Simulation summary

At the r2SCAN on r2SCAN+rVV10 geometries level, the reaction Ti-O + NH3 → Ti-NH2 + H-O of one molecule with one Ti-O bond in amorphous TiSi₂O₆ network (scission of a representative 1.93 Å bond, with 5 O around the attacked titanium and 3 Ti around the leaving oxygen, whose other bonds lie 92° and 128° from it) (remark: not checked against measurements; a learned potential made the glass; other bonds change too; the search is unsure in glasses with a metal) shows an energy of the pre-reaction complex relative to the gas-phase molecule and the bare glass of -0.97 eV.
According to PBE0-D3(BJ) on r2SCAN+rVV10 geometries, the reaction Si-C + CH3OH → Si-OCH3 + H-C of one molecule with one Si-C bond in amorphous SiBCN with 8% H (modelled as Si28B24N54C8H10) (at one 1.81 Å bond picked as typical, with the attacked Si bonded to 2 N and 2 C, and the leaving C to 2 B and 2 Si at angles of 81°, 104° and 132° to the bond) (remark: not checked against measurements; the glass is a bond-switching model; this glass's gap and easiest reactions may be those of defects) has an energy of the pre-reaction complex relative to the gas-phase molecule and the bare glass of -0.81 eV.
At the PBE0-D3(BJ) on r2SCAN+rVV10 geometries level, the reaction S-S + H2O → S-OH + H-S of one molecule with one S-S bond in amorphous GeS2 (at one 2.02 Å bond picked as typical, with the attacked S bonded to 1 S and 1 Ge, and the leaving S to 1 S and 1 Ge at an angle of 105° to the bond) (remark: not checked against measurements; a learned potential made the glass) shows an energy of the pre-reaction complex relative to the gas-phase molecule and the bare glass of -0.32 eV.
According to PBE0-D3(BJ) on r2SCAN+rVV10 geometries, the reaction Si-CH3 + HBr → Si-Br + CH4 of one molecule with one Si-CH3 bond in porous organosilicate glass (SiCOH) with a CH3:Si ratio of 2:3 (Si₂₇C₁₈O₄₅H₅₄ model) (scissile bond of 1.84 Å chosen to give a low-energy transition structure, attacked Si center bearing 3 O and 1 C, departing C bearing 3 H and 1 Si, angled 111°, 111° and 112° from that bond) (remark: not checked against measurements; the glass is a bond-switching model) has an energy of the pre-reaction complex relative to the gas-phase molecule and the bare glass of -0.45 eV.
At the r2SCAN on r2SCAN+rVV10 geometries level, the reaction Ca-O + HF → Ca-F + H-O of one molecule with one Ca-O bond in amorphous CaMgSi2O6 (at one 2.36 Å bond picked as typical, with the attacked Ca bonded to 6 O, and the leaving O to 1 Si, 1 Mg and 1 Ca at angles of 104° and 129° to the bond) (remark: not checked against measurements; a learned potential made the glass; other bonds change too; the search is unsure in glasses with a metal) shows an energy of the pre-reaction complex relative to the gas-phase molecule and the bare glass of -0.51 eV.
At the r2SCAN+rVV10 level, the reaction Zn-O + NH3 → Zn-NH2 + H-O of one molecule with one Zn-O bond in amorphous ZnSnO3 (at one 2.01 Å bond picked for a low transition state, with the attacked Zn bonded to 4 O, and the leaving O to 2 Sn and 1 Zn at angles of 98° and 132° to the bond) (remark: not checked against measurements; a learned potential made the glass; other bonds change too; the search is unsure in glasses with a metal; the energy may include a settling of the glass) shows an energy of the pre-reaction complex relative to the gas-phase molecule and the bare glass of 0.08 eV.
At the PBE0-D3(BJ) on r2SCAN+rVV10 geometries level, the reaction Ge-Ge + H2S → Ge-SH + H-Ge of one molecule with one Ge-Ge bond in amorphous GeSe network (single reaction site chosen for low ETS, 2.59 Å bond, first shell of attacked Ge: 3 Se and 1 Ge, of leaving Ge: 2 Se and 2 Ge, θ at the leaving atom = 95°, 100° and 168° relative to the bond) (remark: not checked against measurements; a learned potential made the glass) shows an energy of the pre-reaction complex relative to the gas-phase molecule and the bare glass of -0.05 eV.
At the r2SCAN+rVV10 level, the reaction Si-C + H2 → Si-H + H-C of one molecule with one Si-C bond in hydrogenated amorphous silicon carbonitride (SiCN:H) with 21% H (modelled as Si46N32C26H28) (at one 1.9 Å bond picked for a low product, with the attacked Si bonded to 2 N and 2 C, and the leaving C to 3 Si at angles of 110° and 117° to the bond) (remark: not checked against measurements; the glass is a bond-switching model; this glass's gap and easiest reactions may be those of defects) shows an energy of the pre-reaction complex relative to the gas-phase molecule and the bare glass of 0.78 eV.
At the rev-vdW-DF2 on r2SCAN+rVV10 geometries level, the reaction Ga-O + H2S → Ga-SH + H-O of one molecule with one Ga-O bond in amorphous Ga2O3 (at one 1.85 Å bond picked as typical, with the attacked Ga bonded to 5 O, and the leaving O to 2 Ga at an angle of 126° to the bond) (remark: not checked against measurements; a learned potential made the glass; other bonds change too; the search is unsure in glasses with a metal) shows an energy of the pre-reaction complex relative to the gas-phase molecule and the bare glass of 1.68 eV.
At the r2SCAN on r2SCAN+rVV10 geometries level, the reaction Si-O + NH3 → Si-NH2 + H-O of one molecule with one Si-O bond in amorphous Zn₂SiO₄ network (single typical site, bond length 1.63 Å, target Si coordination: 4 O, leaving O coordination: 1 Si and 2 Zn, angles to the bond at O: 124°, 129°) (remark: not checked against measurements; a learned potential made the glass; other bonds change too; the search is unsure in glasses with a metal; counted from a lower form of the glass) shows an energy of the pre-reaction complex relative to the gas-phase molecule and the bare glass of 0.52 eV.
According to r2SCAN+rVV10, the reaction Ti-O + H2S → Ti-SH + H-O of one molecule with one Ti-O bond in amorphous TiO₂ network (scission of a representative 1.96 Å bond, with 6 O around the attacked titanium and 3 Ti around the leaving oxygen, whose other bonds lie 99° and 102° from it) (remark: not checked against measurements; a learned potential made the glass; other bonds change too; the search is unsure in glasses with a metal) has an energy of the pre-reaction complex relative to the gas-phase molecule and the bare glass of 2.50 eV.
According to rev-vdW-DF2 on r2SCAN+rVV10 geometries, the reaction Si-H + H2 → Si-H + H2 of one molecule with one Si-H bond in silicon-rich amorphous SiN:H network in which H makes up 13% of the atoms (Si₅₂N₅₆H₁₆ cell) (at one 1.5 Å bond picked for a low transition state, with the attacked Si bonded to 1 H, 1 N and 2 Si, and the leaving H to 1 Si) (remark: not checked against measurements; the glass is a bond-switching model) has an energy of the pre-reaction complex relative to the gas-phase molecule and the bare glass of 1.37 eV.
According to rev-vdW-DF2 on r2SCAN+rVV10 geometries, the reaction Si-O + NH3 → Si-NH2 + H-O of one molecule with one Si-O bond in densified a-SiO₂ (for one 1.65 Å Si–O bond chosen for its low-energy transition state, attacked Si coordinated by 4 O, leaving O by 2 Si, Si–O–Si angle 123°) (remark: not checked against measurements; the glass is a bond-switching model) has an energy of the pre-reaction complex relative to the gas-phase molecule and the bare glass of -0.44 eV.
According to PBE0-D3(BJ) on r2SCAN+rVV10 geometries, the reaction Si-CH3 + CH3OH → Si-OCH3 + CH4 of one molecule with one Si-CH3 bond in a-SiC:H (42 at.% H, Si₄₀C₄₄H₆₀) (a 1.89-Å bond chosen so that the product is low in energy, with 4 C on the attacked Si and 3 H plus 1 Si on the leaving C at 104°, 109° and 122° to the bond) (remark: not checked against measurements; the glass is a bond-switching model) has an energy of the pre-reaction complex relative to the gas-phase molecule and the bare glass of -0.28 eV.
At the rev-vdW-DF2 on r2SCAN+rVV10 geometries level, the reaction B-N + HCl → B-Cl + H-N of one molecule with one B-N bond in amorphous sp²-bonded BN (at one 1.45 Å bond picked for a low transition state, with the attacked B bonded to 3 N, and the leaving N to 3 B at angles of 112° and 115° to the bond) (remark: not checked against measurements; the glass is a bond-switching model) shows an energy of the pre-reaction complex relative to the gas-phase molecule and the bare glass of -0.47 eV.
According to r2SCAN+rVV10, the reaction Si-N + HCl → Si-Cl + H-N of one molecule with one Si-N bond in amorphous Si₂N₂O network (one representative 1.76 Å bond, attacked Si coordinated by 1 O and 3 N, leaving N by 3 Si at 134° and 139° to that bond) (remark: not checked against measurements; a learned potential made the glass) has an energy of the pre-reaction complex relative to the gas-phase molecule and the bare glass of 2.31 eV.